{"formula": "4H-CSi", "case": "Na replacing C, 4H, C(h) site, q = +3, Na off-site in an interstitial-vacancy-like geometry, no phonon-carrier scattering, n_def = 1e20 cm⁻³", "xc": "r²SCAN + T-matrix and Boltzmann transport", "remark": "this method missed its lab check on dopants that give free carriers; the defect's scattering is probably a little low", "average rate of phonon scattering by defects at 2 THz from bond-stiffness changes alone [ns⁻¹]": 2.1, "average rate of phonon scattering by defects at 3 THz from bond-stiffness changes alone [ns⁻¹]": 57, "average rate of phonon scattering by defects at 4 THz from bond-stiffness changes alone [ns⁻¹]": 250, "average rate of phonon scattering by defects at 6 THz from bond-stiffness changes alone [ns⁻¹]": 64, "average rate of phonon scattering by defects at 8 THz from bond-stiffness changes alone [ns⁻¹]": 150, "average rate of phonon scattering by defects at 12 THz from bond-stiffness changes alone [ns⁻¹]": 150}